Within HSE, B on Ga's site next to B on Ga's site in wurtzite GaN (P63mc) (charge +1, spin 1/2, about C1 symmetry, nucleus: Ga with 4 N at 1.94 to 2.00 Å, 3.26 Å from the atom with the most spin) (remark: the isotropic part lacks core polarization) is found to have a ⁶⁹Ga A-tensor eigenvalue of least magnitude of -7.94 MHz, a ⁶⁹Ga A-tensor eigenvalue of intermediate magnitude of -9.54 MHz and a gallium-69 hyperfine parameter along the principal axis of strongest coupling of -10.3 MHz.